First-principles data

## TiMoGaC (P6₃mc)
r2SCAN results
product of resistivity and electron mean free path along the least favourable axis: 26.6 ×10⁻¹⁶ Ω m²

## Li3CrH2O2 (Cmmm)
r2SCAN results
Cr 3d orbital occupancy per atom: 4.4
band center ε_3d − E_VBM of occupied Cr states: -2.28 eV
O 2p orbital occupancy per atom: 5.2
band center ε_2p − E_VBM of occupied O states: -3.68 eV
H 1s orbital occupancy per atom: 1.4
band center ε_1s − E_VBM of occupied H states: -3.87 eV

## ZrNbCo (Fmmm)
r2SCAN results
Im ε_inter at ħω = 3 eV: 21
Im ε_inter at ħω = 5 eV: 11

## HfZrIr₂As₂ (Pm)
r2SCAN shifted to the HSE06 gap results
calculated excess of the optical onset over the energy gap: 0.04 eV
direct absorption onset at α = 10 μm⁻¹: 2.11 eV
linear absorption coefficient (direct transitions, 589 nm): 10 per μm
ideal solar cell efficiency for a 0.5 μm thick absorber with direct absorption only: 18.4 %

## La₂GeTe (R3̄m)
r2SCAN+rVV10 results
partial DOS of La 5d states at E_F per eV and La atom: 0.069
partial DOS of La 4f states at E_F per eV and La atom: 0.018
partial DOS of Ge 4s states at E_F per eV and Ge atom: 0.00
partial DOS of Ge 4p states at E_F per eV and Ge atom: 0.12
partial DOS of Te 5s states at E_F per eV and Te atom: 0.00
partial DOS of Te 5p states at E_F per eV and Te atom: 0.037

## PuGa₂ (P6/mmm)
r2SCAN results
mean atoms-in-molecules (AIM) basin volume for Pu: 23.4 Å^3
mean atoms-in-molecules (AIM) basin volume for Ga: 21.2 Å^3

## Ca₂CuZn₂Sb₃ (P6₃/mmc)
r2SCAN+rVV10 results
mean atoms-in-molecules (AIM) basin volume for Ca: 14.6 Å^3
mean atoms-in-molecules (AIM) basin volume for Cu: 18.7 Å^3
mean atoms-in-molecules (AIM) basin volume for Zn: 17.4 Å^3
mean atoms-in-molecules (AIM) basin volume for Sb: 37.2 Å^3

## MoNi₉Ge₂ (P4/mmm)
r2SCAN results
partial DOS of Mo 4d states at E_F per eV and Mo atom: 2.16
partial DOS of Ni 3d states at E_F per eV and Ni atom: 0.68
partial DOS of Ge 4s states at E_F per eV and Ge atom: 0.015
partial DOS of Ge 4p states at E_F per eV and Ge atom: 0.40

## Cs₂MnAuCl₆ (I4/mmm)
r2SCAN+U+rVV10 shifted to the HSE06 gap results
refractive index at 589 nm (E ⊥ c): 1.84
n (E ∥ c, λ = 589 nm): 2.13

## CsGa₂H₃P₂O₁₀ (P2₁/c)
r2SCAN results
ΔH_f: -2.1 eV per atom

## Na₃Ca₂OsO₆ (C2/m)
r2SCAN results
convex hull distance ΔE_hull: 0.0 meV/atom
atomisation energy per atom: 4.87 eV per atom
mass density: 4.78 g/cc
E_form (SOC): -2.158 eV per atom

## cubic double perovskite Ba₂HoTaO₆
r2SCAN results
mean atoms-in-molecules (AIM) basin volume for Ba: 22.9 Å^3
mean atoms-in-molecules (AIM) basin volume for Ho: 12.4 Å^3
mean atoms-in-molecules (AIM) basin volume for Ta: 8.8 Å^3
mean atoms-in-molecules (AIM) basin volume for O: 13.9 Å^3

## K₃ScSb₂ (Ibam)
r2SCAN+rVV10 results
density of states effective mass for electrons: 3.6 mₑ
effective density of states in the conduction band at room temperature: 1.7e+20 per cm³
energy separation to the next conduction band: 0.00 eV
effective mass of a hole (m*_h): 1.2 mₑ
hole density-of-states effective mass: 2.9 mₑ
valence band effective density of states N_v at room temperature: 1.3e+20 per cm³

## Ta3SeBr7 (P3m1)
r2SCAN+rVV10 results
energy spacing of the two uppermost valence bands: 0.00 eV

## CuScSe₂ (P2/m)
r2SCAN results
minimum Cu–Se interatomic distance: 2.41 Å
minimum Sc–Se interatomic distance: 2.69 Å

## AgCuAl₂S₄ (I4̄2m)
r2SCAN results
mean atoms-in-molecules (AIM) basin volume for Ag: 20.8 Å^3
mean atoms-in-molecules (AIM) basin volume for Cu: 14.1 Å^3
mean atoms-in-molecules (AIM) basin volume for Al: 5.4 Å^3
mean atoms-in-molecules (AIM) basin volume for S: 28.0 Å^3

## Sr2AgAu4Ge3 (P-4m2)
r2SCAN results
plasma energy: 4.40 eV
Fermi velocity v_F (rms): 6.95 ×10⁵ m/s
ρλ: 18.5 ×10⁻¹⁶ Ω m²
ω_p,min: 3.64 eV
ω_p,max: 4.74 eV
ρλ along the most favorable axis: 15.8 ×10⁻¹⁶ Ω m²

## BaSrCuSi₃ (Fmmm)
r2SCAN results
ΔH_f: -0.5 eV per atom

## BaCm(CO₃)₂F (R3̄m)
r2SCAN results
average QTAIM charge of Ba: 1.72 e
mean net Bader charge per curium atom: 2.27 e
average QTAIM charge of C: 2.37 e
average QTAIM charge of O: -1.32 e
average QTAIM charge of F: -0.82 e

## PdVF₆ (P1̄)
r2SCAN+U results
max. atomic-sphere spin moment m_s: 1.41 μB

## Li₂NpBr₆ (P3̄1m)
r2SCAN+rVV10 results
density of states effective mass for electrons: 10 mₑ
effective density of states in the conduction band at room temperature: 8.4e+20 per cm³
energy distance to the next-lowest conduction band with the same spin orientation: 0.00 eV
separation between the spin-up and spin-down conduction band minima: 0.75 eV
effective mass of a hole (m*_h): 2.4 mₑ
hole density-of-states effective mass: 1.7 mₑ

## Sc₂Zn₁₆Si (R3m)
r2SCAN results
Sc 3d orbital occupancy per atom: 2.4
occupied Sc 3d band center relative to the Fermi level: -1.89 eV
Zn 3d orbital occupancy per atom: 10
occupied Zn 3d band center relative to the Fermi level: -8.09 eV
Si 3p orbital occupancy per atom: 3.9
occupied Si 3p band center relative to the Fermi level: -3.91 eV

## PtIn₈O₈ (Fm3̄m)
r2SCAN results
pressure coefficient of the band gap dE_g/dP: 31.2 meV/GPa
calculated bandgap volume deformation potential α_V: -4.13 eV
calculated logarithmic volume derivative of the minimum direct bandgap: -4.20 eV
bulk modulus of elasticity: 132 GPa

## SrIr₂GaSn (P4/nmm), 193Ir nuclear gamma resonance (NGR) spectrum
r2SCAN results
average isomer shift relative to Ir metal: -0.03 mm/s